First-principles data

Q: What does ωB97M-V/SMD//B3LYP-D4 with no outer waters give for aqueous-phase [Sn(C6H6O7)(H2O)] (distorted seesaw, singlet, ligand bound by 1 alcohol OH and 2 carboxyl O, protonated at carboxyl O and coordinated alcohol O; ligand, in any protonation state: citrate)?
A: The energy of the highest occupied molecular orbital is -9.775 eV, the LUMO level (possibly a diffuse orbital) is 0.723 eV, the continuum solvation free energy ΔG_solv is -157.4 kJ/mol and the dipole moment μ is 9.30 D.

Q: What does DFT-r2SCAN give for interstitial Re in amorphous Ta75Si25 (largest interstitial voids as initial sites, relaxed, arithmetic mean over sites) (remark: not checked against measurements; a learned potential made the glass)?
A: The dissolution energy relative to bulk Re is 1.06 eV.

Task: estimate the HSE06 on r2SCAN+rVV10 geometries result for polar orthorhombic (Pca21) ZrO2 with Ce on 6.25% of the cation sites (film orientation (001), +2% biaxial strain, single quasi-random Zr30Ce2O64 supercell, lowest unconstrained path located for switching 32 formula units) (remark: not checked against measurements; the path passes a structure below both polar states).
Answer: activation barrier for ferroelectric switching 3.7 meV per formula unit

Task: estimate the RPBE//rev-vdW-DF2 result for the reaction Sc(CH3NCH2)(N(CH3)2)2* → Sc(N(CH3)2)2* + CH3NCH2* on Sc/Si-terminated ScSi(010) (axes c < a < b) (remark: further bonds break past the saddle).
Answer: forward activation barrier from the adsorbed reactant 1.61 eV

Q: What does HSE06+rVV10 on r2SCAN+rVV10 geometries give for one Nb atom on free-standing monolayer 1T-TiS2 with one S vacancy in the upper face (remark: not checked against measurements; a trap on the path costs more to leave; assumes that the spin changes freely)?
A: The penetration barrier from above, relative to the landing site is 0.41 eV and the out-of-plane diffusion barrier across the sheet from the bottom side, from the landing site is 0.95 eV.

Task: estimate the DFT-HSE06 result for the Al–vacancy complex (AlGa–VO) in monoclinic Ga2O3 (Ga site with 6 O neighbours at a mean 2.00 Å and O site with 3 Ga neighbours at a mean 1.87 Å, magnetic moment 1 μ_B at q = +1 and 0 μ_B at q = 0, metastable configuration at q = +1) (remark: one charge is never the lowest (negative U); the pair isn't bound at some charges).
Answer: total mass-weighted distortion ΔQ (+1/0) 3.38 amu^½ Å and ΔR_max between charge states +1 and 0 0.25 Å

Task: estimate the DFT-r2SCAN result for an H on metal at an O vacancy holding one H (charge +1) in amorphous gallium-zinc oxide (1:2 Ga:Zn) (remark: such values missed their lab check, which had only other elements; a learned potential made the glass; some sites include a lasting rearrangement of the glass).
Answer: ²H nuclear quadrupole coupling constant C_Q (mean absolute value, 21 sites) 0.065 MHz, ²H quadrupole coupling e²qQ/h (C_Q), smallest magnitude among 21 sites 0.037 MHz, max. absolute ²H QCC (C_Q, 21 sites) 0.089 MHz, site-to-site variation in the absolute ²H quadrupole coupling constant C_Q (1σ, 21 sites) 0.013 MHz, size of the quadrupole coupling C_Q of ²H, mean over the 13 sites where it's bonded to 1 Ga and 1 Zn 0.067 MHz and size of the quadrupole coupling C_Q of ²H, mean over the 5 sites where it's bonded to 2 Zn 0.055 MHz

Task: estimate the DFT-r2SCAN result for the N–Li complex (N_O–Li_i) in alpha-quartz O2Si (net magnetization 1 μB (q = +1), 0 μB (q = 0)) (remark: from an extrapolated curve; such barriers missed their lab check, and real ones can be far lower).
Answer: classical barrier for hole capture at charge state 0 (configuration-coordinate diagram) 0.03 eV

Q: What does r2SCAN+rVV10 give for the band of the antisymmetric C-H stretch of CH3 bonded to Si (2 modes per cell) at the reacting site after the step SiH3CH3(g) → SiH2CH3* + H* (at the two atoms of one dimer (bare Si and bare Si)) on clean Si0.25Ge0.75(001)-2×1 (2.5 nm² cell) (remark: the product may have lower forms)?
A: The intensity-weighted centroid of the harmonic frequencies is 3099 1/cm, the Morse estimate of the anharmonic vibrational wave number is 2971 1/cm and the harmonic frequency with H replaced by D is 2293 1/cm.

Task: estimate the r2SCAN with semicore states result for an O atom (bonded to 2 In and 1 Ga at 1.85 to 2.11 Å) in amorphous In-Ga-Zn-O (In:Ga:Zn = 1:2:1) (melt-quench model no. 6, without defects) (remark: such values missed their lab check; a learned potential made the glass).
Answer: ¹⁷O quadrupole coupling C_Q (eQV_zz/h) 3.65 MHz

Task: estimate the RPBE + dilute-defect thermodynamics result for a vacancy on the Mo sublattice (VMo) in MoSi2 in I4/mmm (remark: the same calculation in r2SCAN missed its lab check on diffusion in compounds; may not be converged with the cell's size).
Answer: effective formation energy at 300 °C in the stoichiometric crystal 2.11 eV, effective defect formation energy E_f,eff from the local Arrhenius slope of concentration at 300 °C, off-stoichiometric with 0.2 at.% excess Mo 5.35 eV and effective defect formation energy E_f,eff from the local Arrhenius slope of concentration at 300 °C, off-stoichiometric with 0.2 at.% excess Si 0.00 eV

Q: What does r2SCAN on HSE06 geometries give for the La–Ta complex (LaHf–TaHf) in monoclinic HfO2 (charge -1, spin 1/2, about C1 symmetry, nucleus: O with 3 Hf at 2.07 to 2.34 Å, 1 Ta at 2.25 Å and 1 O at 2.38 Å, 2.25 Å from the atom with the most spin)?
A: The Voronoi spin population of the atom is 0.037 electrons.